Simulation summary

* Co<sub>2</sub>AgSn<sub>4</sub> (space group R-3m), (10-11)-oriented surface, 7.1-Å-thick slab: r2SCAN work function 4.42 eV
* BaAg<sub>2</sub>BSe<sub>4</sub> (space group I-42m): PBEsol electronic density of states near the Fermi level (within about 0.4 eV) 0.328 states/eV per atom
* Au3SbBi2 (space group Cmcm), (100) surface, 6.8 Å film: AM05 (remark: doubtful: it includes the strain energy of another functional's geometry) surface energy γ 0.64 J m-2
* Ca<sub>2</sub>PoTe (space group P4/mmm): PBEsol Hill shear modulus 23.54 GPa, aggregate Young's modulus Y (VRH) 58.59 GPa, ΔE<sub>mix</sub> vs. Fm-3m CaPo and Fm-3m CaTe 5.317 meV atom⁻¹, Poisson's ratio ν<sub>H</sub> in the Hill approximation 0.244, longitudinal wave velocity of the polycrystalline aggregate 3.612 km/s, aggregate shear-wave velocity V<sub>S</sub> 2.101 km/s
* ScTiCu4Al2 (space group P4/mmm), neutral Cu-on-Al antisite (8-fold site), 32-atom cell, from the pure elements: HSE06 (remark: doubtful: it includes the strain energy of another functional's geometry) ΔE<sub>f</sub> 1.05 eV
* Sc<sub>5</sub>IrNi<sub>4</sub> (space group P4/mmm), (101)-oriented surface, 9.2-Å-thick slab: PBEsol theoretical E<sub>gap</sub> 0.00 eV
* Ca<sub>3</sub>Ag<sub>2</sub> (space group P4/mbm), (100)-oriented surface, 8.0-Å-thick slab: HSE12s+SOC (remark: doubtful) electronic density of states near the Fermi level (within about 0.2 eV) 0.753 states/eV per atom
* NpS (space group Fm-3m), (001) surface, 10.8 Å film: PBEsol+SOC surface energy γ 1.20 J m-2
* IrCu8 (space group I4/mmm), (100) surface, 7.6 Å film: vdW-DF2 theoretical E<sub>gap</sub> 0.00 eV
* K<sub>2</sub>PdF<sub>4</sub> (space group C2/m), (110)-oriented surface, 10.0-Å-thick slab: r2SCAN ionization energy 4.90 eV
* Al<sub>3</sub>N<sub>2</sub>As (space group I-4m2), substitutional Se on the As site (SeAs), doped with 20% selenium, biaxially strained by -0.75% in the ordered crystal's own (001) plane: PBEsol electronic density of states near the Fermi level (within about 0.4 eV) 0.115 states/eV per atom
* Mg<sub>5</sub>Zn (space group R32), (10-10)-oriented surface, 9.2-Å-thick slab: HSE06 electronic density of states near the Fermi level (within about 0.2 eV) 0.377 states/eV per atom